Calculated properties

[DFT-r2SCAN] amorphous indium gallium zinc oxide with an atomic ratio of In:Ga:Zn = 2:3:1, O atom (bonded to 1 In, 1 Ga and 1 Zn; 2.13 Å from the defect) at an O vacancy holding two H (charge +2; as one H on metal and a hydroxyl; the missing O was bonded to 2 In and 1 Ga; nearest metals Ga at 1.8 Å, In at 2.1 Å, In at 2.5 Å, Ga at 2.9 Å and Zn at 3.1 Å) (remark: such values missed their lab check; a learned potential made the glass): ¹⁷O NMR quadrupolar coupling parameter C_Q = -4.96 MHz, asymmetry parameter η of the electric field gradient tensor = 0.65
[LAK on r2SCAN geometries] In-Ga-O in the amorphous phase (In:Ga at. ratio 1:1), O atom (bonded to 4 In; 2.79 Å from the defect) at interstitial H (charge +1; as a hydroxyl; nearest metals Ga at 2.4 Å, Ga at 2.7 Å, In at 2.8 Å, In at 2.8 Å and In at 2.8 Å) (remark: such values missed their lab check; a learned potential made the glass): ¹⁷O NMR quadrupolar coupling parameter C_Q = 1.28 MHz